Within rev-vdW-DF2, a (010) film of Y₃Si (ca. 14 Å thick) is found to have a density of states within about 0.2 eV of the Fermi level of 1.198 states/eV per atom.
orthorhombic MnRbCs₂O₄ (100) (space group Imm2, No. 44) (6.3 Å thin film) was studied in r²SCAN+rVV10, where its largest spin moment on one atom equals 1.523 μB.
Experiment gives undoped GeO2 (rutile, P42/mnm) a band gap of 4.68 eV. Ni substituting for Ge in α-PbO2-type GeO2 (space group Pbcn) (1 in 8) was studied in DD-r²SCANH (remark: doubtful), where its calculated widest gap near the Fermi level equals 3.415 eV.
trigonal AlGeO₃ (space group P3̄1m, No. 162) was studied in HSE06, where its lattice constant a equals 4.817 Å, its lattice constant c equals 5.793 Å, its density equals 4.212 g/cm³, its mean distance to the nearest neighbour equals 1.801 Å and its mean distance from Ge to its 3 nearest neighbours equals 1.778 Å.
Within r2SCAN, a neutral S-site vacancy (site 5 of 5) in rhombohedral Zn₇S₅SeTe (space group R3m, No. 160) (supercell size: 42 atoms) is found to have a mean outward shift of the defect site's first shell of neighbours of -0.228 Å and a largest shift of a host atom of 0.691 Å.
A (001) film of Hf2Pd2Au (about 10 Å thick (on the ordered crystal's own axes), with Cu for the outermost Au) was studied in PBEsol, where its work function equals 4.21 eV.
Within LAK, cubic Al₁₂W (space group Im3̄, No. 204) is found to have a density of states within about 0.4 eV of the Fermi level of 0.317 states/eV per atom.
A neutral Ni-site vacancy in tetragonal NiPt₆W (space group P4/mmm, No. 123) (supercell size: 32 atoms) was studied in r2SCAN (remark: doubtful), where its net spin moment of the cell equals 4.682 μB.
Within r2SCAN, orthorhombic Au₅Hf (010) (space group Cmmm, No. 65) (18.1 Å thin film) is found to have a surface energy of 1.01 J/m2.
Within HSE06, a neutral N vacancy (4-fold site) in SrHf2N3 (space group Immm) (30-atom cell) is found to have a density of states within about 0.4 eV of the Fermi level of 0.232 states/eV per atom.
Within PBEsol, a neutral O-site vacancy (site 1 of 2) in monoclinic PtPdRb₂O₄ (space group Pm, No. 6) (32-atom simulation cell, with respect to the elemental phases) (remark: doubtful: it relaxed to a cell whose proportions differ from the given one's by over 8%) is found to have a defect formation energy of 2.78 eV.
Cd5SSeTe3 (space group R3m) was studied in PET-OMat-S (machine-learned potential) (remark: without LO-TO splitting), where its top optical phonon equals 253 cm-1.
Within r2SCAN, orthorhombic Ta₃O₇F (010) (space group Cmmm, No. 65) (5.3 Å thin film) is found to have an ionization energy of 6.15 eV.
Within TASK, a neutral Al-on-Zr antisite defect (next to 8 In and 4 Zr) in tetragonal AlIn₂Zr₃ (space group P4/mmm, No. 123) (supercell size: 24 atoms) is found to have a density of states within about 0.4 eV of the Fermi level of 0.484 states/eV per atom.
monoclinic Hf₃Ca₂O₈ (space group C2/m, No. 12) was studied in LDA (remark: doubtful: it includes the strain energy of another functional's geometry), where its energy of formation equals -3.79 eV/atom.
monoclinic Al₄CdSbAsP₂Se (space group Pm, No. 6) was studied in PET-OMAD-S (machine-learned potential), where its energy of formation equals -0.42 eV/atom.
Within PBEsol, Zr substituting for Ta in baddeleyite-type TaNO (1-in-8 replacement) is found to have a substitution energy of 0.44 eV.
Within r2SCAN, a neutral Sb vacancy in La5Ge2Sb (space group Fmmm) (32-atom cell, from the pure elements) is found to have a defect formation energy of 3.98 eV.
C substituting for B in CrB-type nickel monoboride (8.33% C doping) was studied in vdW-DF, where its density of states within about 0.4 eV of the Fermi level equals 0.365 states/eV per atom.
A sheet of monoclinic Ga₃In₃Se₄Te₂ (space group Cm, No. 8) (1-layer slab) was studied in HSE06@PBE, where its calculated smallest direct gap equals 2.006 eV.
orthorhombic NiCo₂Rb₂S₄ (110) (space group Fmmm, No. 69) (9.8 Å thin film) was studied in r²SCAN+rVV10, where its electron affinity equals 3.40 eV.
Within HSE06, the (100) surface of SrV3O8 (space group C2/m) (8.6 Å film) is found to have a net moment of 0.08 μB/atom.
Within HSE06, trigonal Zn₂CdSe₂Te (space group P3m1, No. 156) is found to have a mean electron mass of 0.12 m_e.
Within HSE06, a neutral Pd self-interstitial in tetragonal ZnPd₅Hf (space group P4/mmm, No. 123) (28-atom simulation cell, with respect to the elemental phases) (remark: doubtful: it includes the strain energy of another functional's geometry) is found to have a defect formation energy of -0.03 eV.